DFT results

* Ni2Ru3Rh6 [#2]: r2SCAN calculated E_gap 0.00 eV
* BaNiGe [#62]: r2SCAN reflectance at a wavelength of 450 nm 35 %, reflectance at a wavelength of 550 nm 41 %, reflectance at a wavelength of 633 nm 45 %, reflectance at a wavelength of 650 nm 45 %
* Pd3AuGa2 [#72]: r2SCAN minimum Pd–Ga interatomic distance 2.43 angstrom, minimum Pd–Au interatomic distance 2.67 angstrom
* Cs2Sc2PaTe6 [C2/m]: r2SCAN+rVV10 size of the spin moment per protactinium atom with spin-orbit interaction included 0.95 μ_B, net spin magnetisation including spin-orbit coupling 0.93 μB per formula unit
* Sc5Ga4 [#12]: r2SCAN C_abs/V of a small sphere in water (400–700 nm) 22 μm²/μm³, C_abs/V of a small sphere in water (700–1350 nm) 5.7 μm²/μm³
* Mn2O(PO4) [Pnma]: HSE06 largest unsigned sphere-projected magnetic moment among manganese sites 4.08 μ_B
* Al2GeO5 [#58]: HSE06 calculated direct band gap 5.70 eV, calculated band gap with SOC 5.70 eV
* Zr4Mo2Ga3C3 [#15]: r2SCAN mean atoms-in-molecules (AIM) charge on Zr 1.65 e, mean atoms-in-molecules (AIM) charge on Mo 0.75 e, mean atoms-in-molecules (AIM) charge on Ga -0.83 e, mean atoms-in-molecules (AIM) charge on C -1.88 e
* Fe(SO4)F [P-1]: HSE06 calculated direct band gap 3.81 eV
* MgAuBi [F-43m]: r2SCAN+rVV10 stiffness matrix element C11 96.5 GPa, stiffness matrix element C12 61.8 GPa, stiffness matrix element C44 27.3 GPa
* Ba2PdPoO6 [#225]: r2SCAN occupation n_2p per O atom 5.0, barycentre of the filled part of the O 2p band referenced to the valence band edge E_v -2.98 eV
* LaPt2In3 [#191]: r2SCAN CIELAB lightness L* 76, CIELAB a* 7, CIE 1976 b* coordinate 9, CIELAB chroma C* 12
* Ti2Co3Sn [#164]: r2SCAN V_zz(Sn) 1.65 ×10²¹ V/m², asymmetry parameter η of the Sn EFG tensor 0.00
* Ca3MgS4 [#123]: r2SCAN m* of holes parallel to the (001) plane 0.89 m₀, effective hole mass along the crystallographic c axis 1.2 m₀
* U2RhIn8 [#123]: r2SCAN shear modulus 45.6 GPa, E 114 GPa, Poisson's coefficient ν 0.25, ρ 9.49 g/cc, bulk modulus −V(∂P/∂V) 76.5 GPa, universal anisotropy factor A_U 0.00
* VSbO4 [#109]: r2SCAN shifted to the HSE06 gap ordinary index n_o at 589 nm (E ⊥ c) 2.58, refractive index n_c at 589 nm 2.43
* NaOs(PO4)2 [#12]: r2SCAN calculated E_gap 1.08 eV
* EuZnAsF [#129]: r2SCAN mean atoms-in-molecules (AIM) charge on Eu 1.58 e, mean atoms-in-molecules (AIM) charge on Zn 0.49 e, mean atoms-in-molecules (AIM) charge on As -1.22 e, mean atoms-in-molecules (AIM) charge on F -0.85 e
* RhTaO4 [#13]: r2SCAN calculated direct band gap 1.17 eV, calculated band gap with SOC 0.96 eV
* Ti3TaO8 [#1]: r2SCAN+U V/N 10.8 Å3/atom
* Rb2K2CdSb2 [#166]: r2SCAN+rVV10 CBM effective mass 0.26 m₀
* SnSbAs [P3m1]: r2SCAN+rVV10 normalized first moment of the occupied Sb 5p projected density of states about E_F -3.28 eV, occupation n_4s per As atom 1.8, normalized first moment of the occupied As 4s projected density of states about E_F -10.88 eV, occupation n_4p per As atom 3.4, normalized first moment of the occupied As 4p projected density of states about E_F -3.53 eV
* C18H10N2O2S2 [#9]: r2SCAN+rVV10 CBM effective mass 9.10 m₀
* UH2I2Cl2 [#12]: r2SCAN+rVV10 occupation n_6d per U atom 2.2, occupation n_5f per U atom 2.9, barycentre of the filled part of the U 5f band referenced to the valence band edge E_v -0.86 eV, occupation n_1s per H atom 1.0, barycentre of the filled part of the H 1s band referenced to the valence band edge E_v -5.04 eV, occupation n_5p per I atom 5.1